Calculated properties

formula	space group	system	functional	remark	result	measured
AuPdSb2	P-3m1, #164	(10-10) surface plane	RPBE	-	C adsorption energy (RPBE) 3.98 eV; RPBE adsorption energy of CH3 0.83 eV; ΔE(*C) − ΔE(*CH3) (GGA-RPBE) 3.15 eV	-
ReW3GeAs5	Cm, #8	-	r²SCAN	-	ρ 11.44 g/cm3; energy above the convex hull of competing phases -4 meV per atom; atomization energy per atom 5.07 eV/atom; DOS at EF 0.29 per eV per atom	-
MgMo2O7	P21	-	DD-r2SCANH with spin-orbit coupling	-	Eg^dir − Eg (DD-r2SCANH) 0.04 eV	-
AlBe4LiN4	C2/m, #12	-	HSE	-	theoretical E_gap 5.42 eV	-
Al2Ga2As3Sb (thickness 1.12 um, dopant conc. 1E+15 cm-3)	-	-	GGA-PBEsol	-	formation energy with respect to the binary compounds 46.5 meV per atom	-
SnPtLiNa	F-43m, #216	(110) surface plane	r²SCAN	-	vacuum work function 3.28 eV	-
CdPdCa	Pnma, #62	-	r²SCAN	-	net magnetic moment μ 0.00 μ_B/atom	-
tetragonal CsPb2Cl5	I4/mcm	-	r2SCAN+rVV10	-	net magnetic moment μ 0.00 μ_B/atom	-
Al2PtRu	P4/mmm, #123	(111) surface plane	r²SCAN	on (111), nearest to Ru	r2SCAN energy of H2 fragments coadsorbed on neighboring sites -1.39 eV	-
BaAu2	P6/mmm	(20-21) surface	GGA-PBE	-	surface energy 0.53 J/m^2	-
Ba2AsI	R-3m, #166	-	r²SCAN	-	net magnetic moment μ 0.00 μ_B/atom	-
AuPtNb	P4/nmm, #129	-	r²SCAN	-	cell volume per atom 16.7 Å^3/atom	-
AlSi34BC34N2	P3m1, #156	scandium at the silicon position	r2SCAN, against HSE06's band edges	-	acceptor ionization energy ΔEA from the valence band edge 0.59 eV; ionization energy of the deepest defect level, measured from the nearer band edge 0.59 eV	-
Mo2Ti	I4/mmm, #139	(103) surface plane	GGA-PBE	-	surface energy 2.46 J/m^2	-
WO3	I-42d, #122	-	HSE	-	theoretical E_gap 4.09 eV	WO3 (monoclinic): band gap = 2.6 eV (approximate value)
Pb4Pt	P4/nbm, #125	(001) surface plane	PET-MAD	-	MLIP transition-state energy for H2S dissociation on MLIP-relaxed structures 0.54 eV; MLIP molecular adsorption energy of H2S (MLIP-relaxed structures) -0.18 eV; machine-learned force field (MLFF) energy of side-by-side H2S dissociation products at MLFF-optimized geometries 0.13 eV	-